{"formula": "L12 Fe3Ge", "xc": "PBEsol+DMFT", "largest long-lived d-shell local moment in the paramagnetic state [Bohr magnetons]": 1.514, "largest unscreened (instantaneous) d-shell local moment [Bohr magnetons]": 2.178}
{"formula": "Ni9GeSb2", "sg": "P4/mmm", "case": "Pt substituting for Ni (site 4 of 4), 11.1% Pt", "xc": "PBEsol+DMFT", "largest long-lived d-shell local moment in the paramagnetic state [Bohr magnetons]": 0.112, "largest unscreened (instantaneous) d-shell local moment [Bohr magnetons]": 1.015}
{"formula": "Cr9Li2Si16", "sg": "C2, no. 5", "case": "intermediate pair", "xc": "PBEsol+DMFT", "largest long-lived d-shell local moment in the paramagnetic state [Bohr magnetons]": 0.388, "largest unscreened (instantaneous) d-shell local moment [Bohr magnetons]": 1.916}
{"formula": "YScMn2CSi2", "sg": "Cm, no. 8", "case": "Ni_Mn (site 1 of 2), 1 in every 8 substituted", "xc": "PBEsol+DMFT", "largest long-lived d-shell local moment in the paramagnetic state [Bohr magnetons]": 1.008, "largest unscreened (instantaneous) d-shell local moment [Bohr magnetons]": 2.175}
{"formula": "CrMnSb2O8", "sg": "Cmmm, no. 65", "xc": "PBEsol+DMFT", "remark": "not the ground state", "largest long-lived d-shell local moment in the paramagnetic state [Bohr magnetons]": 3.882, "largest unscreened (instantaneous) d-shell local moment [Bohr magnetons]": 3.954}
{"formula": "Ti4MoC4", "sg": "I4/m, no. 87", "xc": "PBEsol+DMFT", "largest long-lived d-shell local moment in the paramagnetic state [Bohr magnetons]": 0.163, "largest unscreened (instantaneous) d-shell local moment [Bohr magnetons]": 1.749, "mass enhancement m*/m": 1.109}
{"formula": "Li2MnF5", "sg": "C2/c, no. 15", "case": "Li_i^×, 32-atom simulation cell", "xc": "PBEsol+DMFT", "largest long-lived d-shell local moment in the paramagnetic state [Bohr magnetons]": 4.895, "largest unscreened (instantaneous) d-shell local moment [Bohr magnetons]": 4.905}
{"formula": "IrNi2Ge2Si", "sg": "P4mm, no. 99", "xc": "PBEsol+DMFT", "largest long-lived d-shell local moment in the paramagnetic state [Bohr magnetons]": 0.048, "largest unscreened (instantaneous) d-shell local moment [Bohr magnetons]": 0.986, "mass enhancement m*/m": 1.109}
{"formula": "Mn3Fe2Si3", "sg": "P63/mcm, no. 193", "case": "Ni_Mn, 1 in every 12 substituted", "xc": "PBEsol+DMFT", "largest long-lived d-shell local moment in the paramagnetic state [Bohr magnetons]": 1.447, "largest unscreened (instantaneous) d-shell local moment [Bohr magnetons]": 2.383}
{"formula": "vysotskite (PdS)", "sg": "P42/m, no. 84", "case": "Sc_Pd (site 3 of 3), 1 in every 16 substituted", "xc": "PBEsol+DMFT", "largest long-lived d-shell local moment in the paramagnetic state [Bohr magnetons]": 0.053, "largest unscreened (instantaneous) d-shell local moment [Bohr magnetons]": 0.890}
{"formula": "Ti3AlO", "sg": "Cmcm, no. 63", "case": "(110)-oriented surface, t_film = 5.8 Å", "xc": "PBEsol+DMFT", "largest long-lived d-shell local moment in the paramagnetic state [Bohr magnetons]": 0.409, "largest unscreened (instantaneous) d-shell local moment [Bohr magnetons]": 1.663, "mass enhancement m*/m": 1.330}
{"formula": "Ni7Zn", "sg": "Fm-3m", "case": "Pt substituting for Ni (next to 12 Ni), 1 in 28", "xc": "PBEsol+DMFT", "largest long-lived d-shell local moment in the paramagnetic state [Bohr magnetons]": 0.264, "largest unscreened (instantaneous) d-shell local moment [Bohr magnetons]": 1.043}
{"formula": "V3Se4", "sg": "C2/m, no. 12", "case": "(110)-oriented surface, t_film = 6.4 Å", "xc": "PBEsol+DMFT", "remark": "not the ground state", "largest long-lived d-shell local moment in the paramagnetic state [Bohr magnetons]": 2.250, "largest unscreened (instantaneous) d-shell local moment [Bohr magnetons]": 2.654}
{"formula": "Mn12SiGe3", "sg": "Pm-3m", "xc": "PBEsol+DMFT", "largest long-lived d-shell local moment in the paramagnetic state [Bohr magnetons]": 2.959, "largest unscreened (instantaneous) d-shell local moment [Bohr magnetons]": 3.248}
{"formula": "L12 VPt3", "case": "Ga_V, 1 in every 8 substituted", "xc": "PBEsol+DMFT", "largest long-lived d-shell local moment in the paramagnetic state [Bohr magnetons]": 1.363, "largest unscreened (instantaneous) d-shell local moment [Bohr magnetons]": 2.215}
{"formula": "Ta2Pt9Ni", "sg": "P4/mmm, no. 123", "case": "Ta_Pt^× (site 1 of 4), 24-atom simulation cell", "xc": "PBEsol+DMFT", "largest long-lived d-shell local moment in the paramagnetic state [Bohr magnetons]": 0.404, "largest unscreened (instantaneous) d-shell local moment [Bohr magnetons]": 1.018}